With r²SCAN, we obtain for Sr substituting for Ba in Ba6HfO8 (space group Fm-3m) (1 in 12) a calculated widest gap near the Fermi level of 2.849 eV and a calculated gap between filled and empty levels of 2.849 eV.
With HSE06, we obtain for Mg substituting for Nb in Nb3Te4 (space group P63/m) (1 in 18) a density of states within about 0.4 eV of the Fermi level of 0.215 states/eV per atom.
With r²SCAN, we obtain for a neutral Zr vacancy in ZrVMn4 (space group F-43m) (24-atom cell, from the pure elements) (remark: doubtful: it includes the strain energy of another functional's geometry) a formation energy of 3.8 eV.
Calculations on tungsten-site chromium (CrW) in Hf2Ta2WC5 (space group No. 166) (1 out of 4) with PBEsol yield a density of states within about 0.4 eV of the Fermi level of 0.310 states/eV per atom, a spin polarisation near the Fermi level of 11.90 %, a net spin moment of the cell of 1.868 μB and a largest spin moment on one atom of 1.832 μB.
Calculations on the (10-10) face of Y6MnAs2 (space group No. 189) (t_film = 6.7 Å) with HSE06 yield a density of states within about 0.2 eV of the Fermi level of 0.443 states/eV per atom and a largest spin moment on one atom of 4.246 μB.
With r²SCAN, we obtain for a neutral Cu interstitial in Fe2P2O7 (space group P21/c) (44-atom cell) a net spin moment of the cell of 31 μB and a largest spin moment on one atom of 3.522 μB.
Calculations on the (100) face of HfVO4 (space group No. 12) (t_film = 12.1 Å) with HSE06 yield a mean distance to the nearest neighbour of 1.855 Å, a distance between the film's outermost nuclei of 10.32 Å and a shortest distance between two atoms of 1.621 Å.
With LDA, we obtain for the (110) face of Nb2WMo (space group No. 216) (t_film = 4.5 Å) a work function of 4.6 eV.
Calculations on a neutral missing barium atom (VBa) (9-fold site) in Ba3LaFe2O9 (space group No. 164) (30-atom cell, chemical potentials of the pure elements) with WC (remark: doubtful: it includes the strain energy of another functional's geometry) yield a formation energy of 7.8 eV.
With PBEsol, we obtain for Na2Li2MgZnTe4 (space group No. 8) a mean electron effective mass of 0.16 m_e.
With r²SCAN, we obtain for SnGe3Si3C (space group No. 6) a volume of 20 Å³/atom.
Calculations on Ge3Si (space group No. 25) with PBEsol yield a volume of 22 Å³/atom.
With DSH, we obtain for neutral gallium on the lithium site (GaLi) (site 2 of 2) in Li2InGaTe4 (space group No. 82) (40-site supercell) (remark: doubtful) a calculated widest gap near the Fermi level of 1.571 eV.
With r2SCAN+rVV10, we obtain for arsenic-site lead (PbAs) in Ca2AlGeAs (space group No. 2) (1 out of 6) a substitution energy of 2.5 eV.
Calculations on Mn2TiS4 (space group No. 8) with PBEsol yield a density of states within about 0.2 eV of the Fermi level of 0.678 states/eV per atom, a spin polarisation near the Fermi level of -22.00 %, a shear modulus (Hill average) of 78.56 GPa, a Young's modulus (Hill average) of 185.7 GPa, a largest spin moment on one atom of 1.447 μB and a Poisson's ratio (Hill average) of 0.182.
With HISS, we obtain for Co7Ni5 (space group No. 25) (remark: doubtful: the cells may be in different spin or electronic states, so their differences needn't come from the stated change) a density of states within about 0.4 eV of the Fermi level of 0.264 states/eV per atom, a spin polarisation near the Fermi level of -17.58 % and a largest spin moment on one atom of 2.144 μB.
With r2SCAN+rVV10, we obtain for the (11-20) face of TaFeB4 (space group No. 191) (t_film = 4.6 Å) a net magnetic moment of 0.3 μB/atom.
Calculations on a free-standing 2D crystal of Zr4S7Se (space group No. 8) (2L) with r2SCAN+D3(BJ) yield a cleavage energy of 0.4 J/m2.
With LDA, we obtain for the (100) face of Pd2GeSi (space group No. 4) (t_film = 14.8 Å) a density of states within about 0.2 eV of the Fermi level of 0.350 states/eV per atom.
Calculations on ScAl2GaO6 (space group No. 146) with PBEsol yield an elastic constant C33 of 342.6 GPa, an elastic constant C44 of 102.4 GPa, a highest zone-centre vibration of the computed cell of 685.1 cm⁻¹, a Poisson's ratio (Hill average) of 0.289, a longitudinal speed of sound in a polycrystal of 8.841 km/s and a transverse speed of sound in a polycrystal of 4.813 km/s.
Calculations on the (100) face of La3Mn2N5 (space group No. 71) (t_film = 3.6 Å) with HSE06 (remark: not the ground state) yield a largest spin moment on one atom of 3.450 μB.
Calculations on a neutral Ga-on-Cu antisite in BaCu2GaSe4 (space group I-42m) (32-atom cell) with HSE06 yield a density of states within about 0.4 eV of the Fermi level of 0.191 states/eV per atom.
Calculations on cobalt-site palladium (PdCo) in Fe2CoSn3 (space group No. 65) (1 out of 6) with PBEsol yield a density of states within about 0.4 eV of the Fermi level of 0.849 states/eV per atom, a spin polarisation near the Fermi level of -39.20 %, a net spin moment of the cell of 14.65 μB and a largest spin moment on one atom of 1.529 μB.
With PBEsol, we obtain for a neutral missing cobalt atom (VCo) in Mg2Ir5CoB2 (space group No. 127) (40-site supercell) a density of states within about 0.4 eV of the Fermi level of 0.626 states/eV per atom, a spin polarisation near the Fermi level of -21.04 %, a net spin moment of the cell of 7.354 μB and a largest spin moment on one atom of 1.893 μB.
Calculations on bismuth-site zinc (Zn_Bi) in tetragonal scheelite BVO (space group No. 88) (1 out of 4) with r2SCAN+D3(BJ) yield a substitution energy of 2.4 eV.
Calculations on the (10-10) face of Sc4RhCu2Ga (space group No. 166) (t_film = 4.0 Å) with PBEsol yield a density of states within about 0.2 eV of the Fermi level of 1.027 states/eV per atom.
With r²SCAN, we obtain for the (10-10) face of Y3NiIn5 (space group No. 189) (t_film = 19.1 Å) a work function of 3.7 eV.
With PBEsol, we obtain for the (110) face of cobalt pyrophosphate (space group No. 12) (t_film = 10.0 Å) a net magnetic moment of 0.5 μB/atom.
Calculations on SnHg3S4 (space group No. 121) with HSE06 yield a mean electron effective mass of 0.31 m_e.
With PBEsol, we obtain for VPt3 (space group No. 11) a calculated band gap of 0.0 eV.
Calculations on tantalum-site cadmium (CdTa) (4-fold site) in pentatantalum trisilicide (space group No. 69) (1 out of 20) with PBEsol yield a substitution energy of 3.1 eV.
With HSE06, we obtain for tungsten-site niobium (NbW) in W3Ru (space group No. 223) (1 out of 24) a substitution energy of -0.6 eV.